{"compound": "initially clean Ag(100) after adsorption of 18.1 Br atoms per nm²", "system": "removal of one surface atom as Ag(g), 1.33 nm^2 surface supercell", "method": "r²SCAN+rVV10", "remark": "not checked against measurements; a rebuilt layer, which a real surface needn't reach; an upper bound", "E_rem, lowest value among the sites found, any ligands sourced from the surface [eV]": 3.97}
{"compound": "HCl-covered hydroxylated monoclinic HfO2(-111) (terminal OH 2.3 nm⁻², bridging OH 2.3 nm⁻², HCl 3.1 nm⁻²)", "system": "removal of one surface atom as H2O(g), 1.31 nm^2 surface supercell", "method": "RPBE//r²SCAN+rVV10", "remark": "not checked against measurements; a rebuilt layer, which a real surface needn't reach; an upper bound", "E_rem, lowest value among the sites found, any ligands sourced from the surface [eV]": 0.71}
{"compound": "initially clean Al(111) after adsorption of 14.5 H atoms per nm²", "system": "removal of one surface atom as AlH(g), 0.83 nm^2 surface supercell", "method": "r²SCAN+rVV10", "remark": "not checked against measurements; a rebuilt layer, which a real surface needn't reach; an upper bound", "E_rem, lowest value among the sites found, any ligands sourced from the surface [eV]": 3.42}
{"compound": "initially bare Mo(100), after adsorbing 15.2 N per nm²", "system": "removal of one surface atom as Mo(g), 0.79 nm² cell", "method": "RPBE//r²SCAN+rVV10", "remark": "not checked against measurements; a rebuilt layer, which a real surface needn't reach; an upper bound; r2SCAN+rVV10's magnetism here may be an artefact", "E_rem, lowest value among the sites found, any ligands sourced from the surface [eV]": 5.13}